Computed values

At the r²SCAN+D3(BJ) level, a neutral tantalum vacancy defect (Vac_Ta) (6-fold site) in W2Ta2S7Te (space group P1, no. 1) (simulation box of 24 atoms) shows a mean outward shift of the defect site's first shell of neighbours of 0.038 Å and a largest shift of a host atom of 0.395 Å.
According to r²SCAN+D3(BJ), a neutral selenium vacancy defect (Vac_Se) (site 2 of 8) in PtSn2TaSe8 (space group Pm, no. 6) (simulation box of 36 atoms) has a mean outward shift of the defect site's first shell of neighbours of 0.186 Å and a largest shift of a host atom of 0.543 Å.
At the DFT-HSE06 level, a neutral Se vacancy in CsAuSe2S (space group C2/c) (30-atom cell) shows a mean outward shift of the defect site's first shell of neighbours of -0.919 Å and a largest shift of a host atom of 1.608 Å.
At the DFT-r2SCAN level, a neutral Nb vacancy (site 4 of 5) in Nb5WC2N4 (space group P3m1) (48-atom cell) shows a mean outward shift of the defect site's first shell of neighbours of 0.095 Å and a largest shift of a host atom of 0.179 Å.